According to vdW-DF2, rock-salt CaSe (space group Fm-3m) has an elastic tensor component C$_{33}$ of 99.8 GPa, an elastic tensor component C$_{44}$ of 27.6 GPa and an elastic tensor component C$_{66}$ of 27.6 GPa.
According to revPBE, MgO (space group Fm-3m) has an elastic tensor component C$_{33}$ of 248 GPa, an elastic tensor component C$_{44}$ of 137 GPa and an elastic tensor component C$_{66}$ of 137 GPa. Experiment gives it a C44 of 148 GPa (single crystal, 298 K, adiabatic).